{"compound": "gas-phase reaction Pt(PMe3)2 → Pt(PMe3) + PMe3", "method": "a collision-limit estimate on ωB97M(2)//PBE0-D3(BJ)", "remark": "not checked against measurements", "upper-bound log10 k(p→∞) at 200 °C, with k in s⁻¹": -6.2, "upper-bound log10 k(p→∞) at 300 °C, with k in s⁻¹": -1.9, "upper-bound log10 k(p→∞) at 400 °C, with k in s⁻¹": 1.2}
{"compound": "gas-phase reaction InCl2(OPh) → InCl2 + OPh", "method": "a collision-limit estimate on ωB97M(2)//PBE0-D3(BJ)", "remark": "not checked against measurements", "upper-bound log10 k(p→∞) at 200 °C, with k in s⁻¹": -6.1, "upper-bound log10 k(p→∞) at 300 °C, with k in s⁻¹": -1.7, "upper-bound log10 k(p→∞) at 400 °C, with k in s⁻¹": 1.4}
{"compound": "the gas-phase reaction Bi(OH)3 → Bi(OH)2 + OH", "method": "a collision-limit estimate on ωB97M(2)//PBE0-D3(BJ)", "remark": "not checked against measurements", "upper-bound log10 k(p→∞) at 200 °C, with k in s⁻¹": -18.6, "upper-bound log10 k(p→∞) at 300 °C, with k in s⁻¹": -12.2, "upper-bound log10 k(p→∞) at 400 °C, with k in s⁻¹": -7.7}
{"compound": "gas-phase reaction SiCl2(OMe2) → SiCl2 + Me2O", "method": "a collision-limit estimate on ωB97M-V//PBE0-D3(BJ)", "remark": "not checked against measurements", "upper-bound log10 k(p→∞) at 200 °C, with k in s⁻¹": 10.6, "upper-bound log10 k(p→∞) at 300 °C, with k in s⁻¹": 11.8, "upper-bound log10 k(p→∞) at 400 °C, with k in s⁻¹": 12.6}
{"compound": "gas-phase reaction [ZnEtCl]2 → 2 ZnEtCl", "method": "a collision-limit estimate on ωB97M(2)//PBE0-D3(BJ)", "remark": "not checked against measurements", "upper-bound log10 k(p→∞) at 200 °C, with k in s⁻¹": 10.6, "upper-bound log10 k(p→∞) at 300 °C, with k in s⁻¹": 12.0, "upper-bound log10 k(p→∞) at 400 °C, with k in s⁻¹": 12.9}
{"compound": "gas-phase reaction SI → S + I", "method": "a collision-limit estimate on PBE0-D3(BJ)", "remark": "not checked against measurements; spin-orbit coupling is treated only roughly", "upper-bound log10 k(p→∞) at 200 °C, with k in s⁻¹": -10.3, "upper-bound log10 k(p→∞) at 300 °C, with k in s⁻¹": -5.9, "upper-bound log10 k(p→∞) at 400 °C, with k in s⁻¹": -2.8}
{"compound": "gas-phase reaction MoF6 → MoF5 + F", "method": "a collision-limit estimate on ωB97M-V//PBE0-D3(BJ)", "remark": "not checked against measurements; may be wrong, to judge by measurements", "upper-bound log10 k(p→∞) at 200 °C, with k in s⁻¹": -19.4, "upper-bound log10 k(p→∞) at 300 °C, with k in s⁻¹": -12.7, "upper-bound log10 k(p→∞) at 400 °C, with k in s⁻¹": -8.1}
{"compound": "gas-phase reaction Si(NMe2)3(OH) → Si(NMe2)3 + OH", "method": "a collision-limit estimate on ωB97M(2)//PBE0-D3(BJ)", "remark": "not checked against measurements", "upper-bound log10 k(p→∞) at 200 °C, with k in s⁻¹": -43.2, "upper-bound log10 k(p→∞) at 300 °C, with k in s⁻¹": -32.4, "upper-bound log10 k(p→∞) at 400 °C, with k in s⁻¹": -24.9}
{"compound": "gas-phase reaction InH2I → InHI + H", "method": "a collision-limit estimate on r²SCAN-D4//PBE0-D3(BJ)", "remark": "not checked against measurements", "upper-bound log10 k(p→∞) at 200 °C, with k in s⁻¹": -13.2, "upper-bound log10 k(p→∞) at 300 °C, with k in s⁻¹": -8.0, "upper-bound log10 k(p→∞) at 400 °C, with k in s⁻¹": -4.3}
{"compound": "the gas-phase reaction AlCl2(OiPr) → AlCl(OiPr) + Cl", "method": "a collision-limit estimate on ωB97M-V//PBE0-D3(BJ)", "remark": "not checked against measurements", "upper-bound log10 k(p→∞) at 200 °C, with k in s⁻¹": -37.9, "upper-bound log10 k(p→∞) at 300 °C, with k in s⁻¹": -28.3, "upper-bound log10 k(p→∞) at 400 °C, with k in s⁻¹": -21.6}
{"compound": "the gas-phase reaction Si(NH2)4 → Si(NH2)3 + NH2", "method": "a collision-limit estimate on r²SCAN-D4//PBE0-D3(BJ)", "remark": "not checked against measurements", "upper-bound log10 k(p→∞) at 200 °C, with k in s⁻¹": -29.2, "upper-bound log10 k(p→∞) at 300 °C, with k in s⁻¹": -20.7, "upper-bound log10 k(p→∞) at 400 °C, with k in s⁻¹": -14.7}
{"compound": "gas-phase reaction B(SMe)3 → B(SMe)2 + SMe", "method": "a collision-limit estimate on r²SCAN-D4//PBE0-D3(BJ)", "remark": "not checked against measurements", "upper-bound log10 k(p→∞) at 200 °C, with k in s⁻¹": -22.7, "upper-bound log10 k(p→∞) at 300 °C, with k in s⁻¹": -15.3, "upper-bound log10 k(p→∞) at 400 °C, with k in s⁻¹": -10.1}
{"compound": "the gas-phase reaction GaBr3(AsH3) → GaBr3 + AsH3", "method": "a collision-limit estimate on ωB97M(2)//PBE0-D3(BJ)", "remark": "not checked against measurements", "upper-bound log10 k(p→∞) at 200 °C, with k in s⁻¹": 11.7, "upper-bound log10 k(p→∞) at 300 °C, with k in s⁻¹": 12.7}
{"compound": "gas-phase reaction GeCl2(NH2)2 → GeCl2(NH2) + NH2", "method": "a collision-limit estimate on CCSD(T)//PBE0-D3(BJ)", "remark": "not checked against measurements", "upper-bound log10 k(p→∞) at 200 °C, with k in s⁻¹": -21.3, "upper-bound log10 k(p→∞) at 300 °C, with k in s⁻¹": -14.3, "upper-bound log10 k(p→∞) at 400 °C, with k in s⁻¹": -9.5}
{"compound": "gas-phase reaction BMe2(OCH2CF3) → BMe2 + OCH2CF3", "method": "a collision-limit estimate on PBE0-D3(BJ)", "remark": "not checked against measurements", "upper-bound log10 k(p→∞) at 200 °C, with k in s⁻¹": -40.5, "upper-bound log10 k(p→∞) at 300 °C, with k in s⁻¹": -29.9, "upper-bound log10 k(p→∞) at 400 °C, with k in s⁻¹": -22.4}
{"compound": "gas-phase reaction TeF → Te + F", "method": "a collision-limit estimate on CCSD(T)//PBE0-D3(BJ)", "remark": "not checked against measurements; spin-orbit coupling is treated only roughly", "upper-bound log10 k(p→∞) at 200 °C, with k in s⁻¹": -21.5, "upper-bound log10 k(p→∞) at 300 °C, with k in s⁻¹": -15.1, "upper-bound log10 k(p→∞) at 400 °C, with k in s⁻¹": -10.6}
{"compound": "gas-phase reaction Si2H6 → SiH3 + SiH3", "method": "a collision-limit estimate on r²SCAN-D4//PBE0-D3(BJ)", "remark": "not checked against measurements", "upper-bound log10 k(p→∞) at 200 °C, with k in s⁻¹": -14.7, "upper-bound log10 k(p→∞) at 300 °C, with k in s⁻¹": -9.1, "upper-bound log10 k(p→∞) at 400 °C, with k in s⁻¹": -5.1}
{"compound": "the gas-phase reaction Zr(NMe2)(OH)3 → Zr(NMe2)(OH)2 + OH", "method": "a collision-limit estimate on PBE0-D3(BJ)", "remark": "not checked against measurements", "upper-bound log10 k(p→∞) at 200 °C, with k in s⁻¹": -38.4, "upper-bound log10 k(p→∞) at 300 °C, with k in s⁻¹": -28.8, "upper-bound log10 k(p→∞) at 400 °C, with k in s⁻¹": -22.1}
{"compound": "the gas-phase reaction InCl2(OCH2CF3) → InCl2 + OCH2CF3", "method": "a collision-limit estimate on ωB97M-V//PBE0-D3(BJ)", "remark": "not checked against measurements", "upper-bound log10 k(p→∞) at 200 °C, with k in s⁻¹": -13.9, "upper-bound log10 k(p→∞) at 300 °C, with k in s⁻¹": -8.0, "upper-bound log10 k(p→∞) at 400 °C, with k in s⁻¹": -3.8}
{"compound": "gas-phase reaction ScMe3 → ScMe2 + Me", "method": "a collision-limit estimate on PBE0-D3(BJ)", "remark": "not checked against measurements", "upper-bound log10 k(p→∞) at 200 °C, with k in s⁻¹": -13.4, "upper-bound log10 k(p→∞) at 300 °C, with k in s⁻¹": -8.2, "upper-bound log10 k(p→∞) at 400 °C, with k in s⁻¹": -4.4}
{"compound": "gas-phase reaction IrCp(CO)(PMe3) → IrCp(PMe3) + CO", "method": "a collision-limit estimate on r²SCAN-D4//PBE0-D3(BJ)", "remark": "not checked against measurements", "upper-bound log10 k(p→∞) at 200 °C, with k in s⁻¹": -17.0, "upper-bound log10 k(p→∞) at 300 °C, with k in s⁻¹": -10.8, "upper-bound log10 k(p→∞) at 400 °C, with k in s⁻¹": -6.5}
{"compound": "the gas-phase reaction [InH2Br]2 → 2 InH2Br", "method": "a collision-limit estimate on ωB97M(2)//PBE0-D3(BJ)", "remark": "not checked against measurements", "upper-bound log10 k(p→∞) at 200 °C, with k in s⁻¹": 4.1, "upper-bound log10 k(p→∞) at 300 °C, with k in s⁻¹": 6.4, "upper-bound log10 k(p→∞) at 400 °C, with k in s⁻¹": 8.1}
{"compound": "the gas-phase reaction Ta(OMe)5 → Ta(OMe)4 + OMe", "method": "a collision-limit estimate on CCSD(T)//PBE0-D3(BJ)", "remark": "not checked against measurements", "upper-bound log10 k(p→∞) at 200 °C, with k in s⁻¹": -28.9, "upper-bound log10 k(p→∞) at 300 °C, with k in s⁻¹": -20.5, "upper-bound log10 k(p→∞) at 400 °C, with k in s⁻¹": -14.6}
{"compound": "the gas-phase reaction Ag(hfac)(C2H4) → Ag(hfac) + C2H4", "system": "hfac: hexafluoroacetylacetonato", "method": "a collision-limit estimate on r²SCAN-D4//PBE0-D3(BJ)", "remark": "not checked against measurements", "upper-bound log10 k(p→∞) at 200 °C, with k in s⁻¹": 2.9, "upper-bound log10 k(p→∞) at 300 °C, with k in s⁻¹": 5.5, "upper-bound log10 k(p→∞) at 400 °C, with k in s⁻¹": 7.4}
{"compound": "gas-phase reaction [SnEt2]2 → 2 SnEt2", "method": "a collision-limit estimate on CCSD(T)//PBE0-D3(BJ)", "remark": "not checked against measurements", "upper-bound log10 k(p→∞) at 200 °C, with k in s⁻¹": 4.6, "upper-bound log10 k(p→∞) at 300 °C, with k in s⁻¹": 7.1, "upper-bound log10 k(p→∞) at 400 °C, with k in s⁻¹": 8.9}
{"compound": "gas-phase reaction Ir(guan)3 → Ir(guan)2 + guan", "system": "guan: N,N'-diisopropyl-2-dimethylamidoguanidinato", "method": "a collision-limit estimate on ωB97M(2)//PBE0-D3(BJ)", "remark": "not checked against measurements", "upper-bound log10 k(p→∞) at 200 °C, with k in s⁻¹": -9.5, "upper-bound log10 k(p→∞) at 300 °C, with k in s⁻¹": -3.8, "upper-bound log10 k(p→∞) at 400 °C, with k in s⁻¹": 0.3}
{"compound": "gas-phase reaction Ca(Me-amd)2 → Ca(Me-amd) + Me-amd", "system": "Me-amd: N,N'-dimethylacetamidinato", "method": "a collision-limit estimate on r²SCAN-D4//PBE0-D3(BJ)", "remark": "not checked against measurements", "upper-bound log10 k(p→∞) at 200 °C, with k in s⁻¹": -24.2, "upper-bound log10 k(p→∞) at 300 °C, with k in s⁻¹": -16.4, "upper-bound log10 k(p→∞) at 400 °C, with k in s⁻¹": -11.0}
{"compound": "the gas-phase reaction RuCpH(CO)2 → RuCp(CO)2 + H", "method": "a collision-limit estimate on ωB97M(2)//PBE0-D3(BJ)", "remark": "not checked against measurements", "upper-bound log10 k(p→∞) at 200 °C, with k in s⁻¹": -18.5, "upper-bound log10 k(p→∞) at 300 °C, with k in s⁻¹": -12.3, "upper-bound log10 k(p→∞) at 400 °C, with k in s⁻¹": -8.0}
{"compound": "gas-phase reaction InMe2(hmds) → InMe2 + hmds", "system": "hmds: bis(trimethylsilyl)amido", "method": "a collision-limit estimate on r²SCAN-D4//PBE0-D3(BJ)", "remark": "not checked against measurements", "upper-bound log10 k(p→∞) at 200 °C, with k in s⁻¹": -14.6, "upper-bound log10 k(p→∞) at 300 °C, with k in s⁻¹": -8.4, "upper-bound log10 k(p→∞) at 400 °C, with k in s⁻¹": -4.1}
{"compound": "gas-phase reaction In(NEt2)3 → In(NEt2)2 + NEt2", "method": "a collision-limit estimate on PBE0-D3(BJ)", "remark": "not checked against measurements", "upper-bound log10 k(p→∞) at 200 °C, with k in s⁻¹": -2.4, "upper-bound log10 k(p→∞) at 300 °C, with k in s⁻¹": 1.6, "upper-bound log10 k(p→∞) at 400 °C, with k in s⁻¹": 4.5}
{"compound": "gas-phase reaction MoCl5 → MoCl4 + Cl", "method": "a collision-limit estimate on PBE0-D3(BJ)", "remark": "not checked against measurements", "upper-bound log10 k(p→∞) at 200 °C, with k in s⁻¹": -3.1, "upper-bound log10 k(p→∞) at 300 °C, with k in s⁻¹": 0.3, "upper-bound log10 k(p→∞) at 400 °C, with k in s⁻¹": 2.7}
{"compound": "gas-phase reaction SiCl2(OH)2 → SiCl2(OH) + OH", "method": "a collision-limit estimate on ωB97M(2)//PBE0-D3(BJ)", "remark": "not checked against measurements", "upper-bound log10 k(p→∞) at 200 °C, with k in s⁻¹": -42.2, "upper-bound log10 k(p→∞) at 300 °C, with k in s⁻¹": -31.6, "upper-bound log10 k(p→∞) at 400 °C, with k in s⁻¹": -24.1}